missing O atom with 2 Cl atoms added, near the boundary of amorphous SiO$_2$ on amorphous InGaZnO$_4$, z = 1.3 Å into amorphous InGaZnO$_4$, with z = 0 at interface 1 by HSE06 (remark: one site in one model; a metastable level; the glass itself may hold the carrier; includes a wider rearrangement of the stack; its depth differs with its charge; this method missed its lab check) → +2/+1 CTL referenced to the VBM of amorphous InGaZnO$_4$ 2.27 eV